Computed values

SnAu (P6_3/mmc, #194), structure type NiAs, shear plane (10-10), shear direction [-12-10], other σ_ij = 0 by DFT-r2SCAN -> distance between the Au-Sn neighbours that the load stretches most (at 17.5% shear strain) 2.918 Å, distance between the Au-Sn neighbours that the load stretches most (at 21% shear strain) 2.939 Å, distance between the Au-Sn neighbours that the load stretches most (at 24.5% shear strain) 2.969 Å, distance between the Au-Sn neighbours that the load stretches most (at 28% shear strain) 3.002 Å